{"compound": "TaRu4Ga3", "space_group": "I4/mmm", "method": "r2SCAN", "DOS at the Fermi level (SOC included) [per eV per atom]": 0.47}
{"compound": "A15 Ti3Ir", "space_group": "Pm-3n", "method": "r2SCAN", "Im ε_inter at ħω = 3 eV": 11, "Im ε_inter at ħω = 5 eV": 10}
{"compound": "Ba2ScSb2", "space_group": "#72", "method": "r2SCAN+rVV10", "number of electrons in occupied 5p states per Ba atom": 6.0, "band center ε_5p − EF of occupied Ba states [eV]": -14.64, "number of electrons in occupied 3d states per Sc atom": 1.9, "band center ε_3d − EF of occupied Sc states [eV]": -1.85, "number of electrons in occupied 5s states per Sb atom": 1.7, "band center ε_5s − EF of occupied Sb states [eV]": -9.35}
{"compound": "VMnCoPt", "space_group": "Pmmm", "method": "r2SCAN", "remark": "metallic, and in good metals electrons carry most of the heat", "K/μ": 1.73, "longitudinal sound velocity [km s⁻¹]": 5.07, "transverse sound velocity [km s⁻¹]": 2.90, "mean sound velocity vm [km s⁻¹]": 3.22, "Debye temp. [K]": 404, "minimum lattice thermal conductivity κ_min [W/m·K]": 1.1}